Simulation summary

formula  space group  case  theory  work function [eV]  observed
MnCo5Ga4  R-3m  (01-12)-oriented surface  r2SCAN meta-GGA  4.4  -
ZrZn  Pm-3m  (210) surface  r2SCAN+rVV10  4.0  -
Ni3InGe2  P6/mmm  (30-31)-oriented surface, no spin  r2SCAN meta-GGA  4.7  -
Zr4Cu3  I4/mmm  (107)-oriented surface  r2SCAN meta-GGA  3.9  -
Mn3Co4Si  R-3m  (01-18) surface  r2SCAN meta-GGA  4.6  -
A15 wolfram  -  (100)-oriented surface  r2SCAN meta-GGA  4.6  W (Im-3m): work function = 4.5 eV ((100) face, clean surface, generally accepted value)
elemental terbium (Tb)  P63/mmc  (10-10)-oriented surface  r2SCAN+rVV10  3.4  Tb (hcp, P63/mmc): work function = 3.09 eV (photoelectric)
SrMg2Au  Cmcm  (041)-oriented surface  r2SCAN meta-GGA  3.0  -
Y3NiGe2  Pnma  (001)-oriented surface  r2SCAN+rVV10  3.6  -
YSe5  Cmcm  (011) surface  r2SCAN+D4  5.4  -
PuNi3-type YIr3  -  (11-26)-oriented surface  r2SCAN meta-GGA  4.3  -
ThSn2  Cmcm  (130)-oriented surface  r2SCAN+rVV10  3.9  -
Ag2HfIn  Fm-3m  (110) surface  r2SCAN meta-GGA  4.6  -
LiHf3N4  I4/mmm  (100)-oriented surface  r2SCAN meta-GGA  2.7  -
titanium tritelluride (TiTe3)  P21/m  (10-1)-oriented surface  r2SCAN+rVV10  4.6  -
La2PSe  R-3m  (10-14)-oriented surface  r2SCAN meta-GGA  2.5  -
Sc3Zr2N4  R-3m  (0001)-oriented surface  r2SCAN meta-GGA  4.4  -
TaRu3  Pm-3m  (211)-oriented surface  r2SCAN meta-GGA  4.4  -
NaHgIn  Pnma  (210) surface  r2SCAN meta-GGA  3.5  -
Pd5In3  Pbam  (100)-oriented surface  r2SCAN meta-GGA  4.3  -
Ca8Ni  Fm-3m  (110)-oriented surface, no spin  r2SCAN meta-GGA  2.8  -
LaMg2Bi2  P-3m1  (10-12)-oriented surface  DFT (PBEsol)  3.6  -
YRu3B2  P6/mmm  (11-21)-oriented surface  r2SCAN meta-GGA  4.1  -
Mg6IrTl2  P-62m  (10-10) surface  r2SCAN meta-GGA  3.9  -
TaAl2  Pnma  (013) surface  r2SCAN meta-GGA  4.5  -
ZrNbC2  R-3m  (10-14)-oriented surface  r2SCAN meta-GGA  3.5  -
Ag2TiIn  Fm-3m  (111) surface  r2SCAN meta-GGA  4.5  -
CaNiIn2  Cmcm  (010)-oriented surface, no spin  r2SCAN+rVV10  2.8  -
Sm2Ir2Cu  Immm  (011)-oriented surface  r2SCAN meta-GGA  3.8  -
BiPtSe  P213  (110)-oriented surface  r2SCAN+rVV10  5.0  -
Fe3Ag  Pm-3m  (111)-oriented surface  r2SCAN meta-GGA  4.7  -
Fe5Co2  R-3m  (10-10)-oriented surface  r2SCAN meta-GGA  4.1  -